Calculations on CSi3 [#10] with r2SCAN+rVV10 yield a near-Fermi-level density of states (DOS, window half-width ≈ 0.2 eV) of 0.172 states/eV per atom.
With GGA-PBEsol, we obtain for LaYMo2B2N2 [#99] a near-Fermi-level density of states (DOS, window half-width ≈ 0.2 eV) of 0.235 states/eV per atom, a Hill shear modulus of 82.76 GPa, a VRH-averaged elastic modulus E of 216.3 GPa, an elastic modulus C11 of 257.2 GPa, an elastic modulus C12 of 212.0 GPa and an elastic modulus C13 of 87.63 GPa.
With r2SCAN+rVV10, we obtain for ScRh2Ni [#123] (constrained to the ScRh2Pt lattice) a near-Fermi-level density of states (DOS, window half-width ≈ 0.2 eV) of 1.019 states/eV per atom, an average band velocity magnitude at EF of 3.321 10⁵ m/s, a spin polarisation near the Fermi level of -5.53 % and a highest spin magnetic moment among all atomic sites of 0.693 μ_B.
With GGA-PBEsol, we obtain for CaY3 [#187] a near-Fermi-level density of states (DOS, window half-width ≈ 0.2 eV) of 1.860 states/eV per atom, an average band velocity magnitude at EF of 1.648 10⁵ m/s, a direction-averaged Drude plasma frequency of 2.054 eV, an ωp (basal plane) of 2.072 eV, an ωp ∥ c of 2.017 eV and a product of resistivity and electron mean free path, averaged over directions of 23.00 10⁻¹⁶ Ω m².
Calculations on RuCuBi2O6 [#146] with optPBE-vdW (remark: not the ground state) yield a near-Fermi-level density of states (DOS, window half-width ≈ 0.2 eV) of 0.351 states/eV per atom, a spin polarisation near the Fermi level of 0.83 % and a highest spin magnetic moment among all atomic sites of 1.629 μ_B.
With r2SCAN+rVV10, we obtain for Ge2S3 [#166] a near-Fermi-level density of states (DOS, window half-width ≈ 0.2 eV) of 0.296 states/eV per atom.
Calculations on LiZr3 [Pmmn] with GGA-PBEsol yield a near-Fermi-level density of states (DOS, window half-width ≈ 0.2 eV) of 1.048 states/eV per atom, a Hill shear modulus of 28.52 GPa, a VRH-averaged elastic modulus E of 75.75 GPa, a Voigt-Reuss-Hill Poisson ratio ν_VRH of 0.328, a longitudinal sound speed in the polycrystalline material of 4.443 km s⁻¹ and a transverse elastic wave velocity in the polycrystal of 2.248 km s⁻¹.
With WC, we obtain for Nb [#70] (-0.75% (010) biaxial strain) a near-Fermi-level density of states (DOS, window half-width ≈ 0.2 eV) of 1.099 states/eV per atom and an average band velocity magnitude at EF of 5.691 10⁵ m/s.
Calculations on BaCdAu2Zn [#22] with WC yield a near-Fermi-level density of states (DOS, window half-width ≈ 0.2 eV) of 0.427 states/eV per atom.
With optB88-vdW, we obtain for V3S2Se4 [#164] (constrained to the Sn3S2Se4 lattice) a near-Fermi-level density of states (DOS, window half-width ≈ 0.2 eV) of 1.239 states/eV per atom, a spin polarisation near the Fermi level of 87.76 % and a highest spin magnetic moment among all atomic sites of 1.452 μ_B.
With mBEEF, we obtain for ScTiMn4 [#216] (remark: doubtful) a near-Fermi-level density of states (DOS, window half-width ≈ 0.2 eV) of 0.402 states/eV per atom, a spin polarisation near the Fermi level of 29.51 % and a highest spin magnetic moment among all atomic sites of 1.397 μ_B.
Calculations on Ru2CoAl4 [#166] (uniaxially strained by +2% along [11-20]) with r2SCAN+SOC yield a near-Fermi-level density of states (DOS, window half-width ≈ 0.2 eV) of 0.493 states/eV per atom.
Calculations on BaAuInGa2 [#44] with r²SCAN yield a near-Fermi-level density of states (DOS, window half-width ≈ 0.2 eV) of 0.376 states/eV per atom, a direction-averaged Drude plasma frequency of 5.262 eV and a product of resistivity and electron mean free path, averaged over directions of 14.74 10⁻¹⁶ Ω m².
With r²SCAN, we obtain for Ta3Pd2 [#139] (-1% (001) biaxial strain) a near-Fermi-level density of states (DOS, window half-width ≈ 0.2 eV) of 0.640 states/eV per atom and a mean biaxial stress (tension positive) of -2.751 GPa.
Calculations on LaIr3Cu2 [#191] with LDA yield a near-Fermi-level density of states (DOS, window half-width ≈ 0.2 eV) of 0.805 states/eV per atom.
With r²SCAN, we obtain for Sc2HfC2 [#71] a near-Fermi-level density of states (DOS, window half-width ≈ 0.2 eV) of 0.315 states/eV per atom.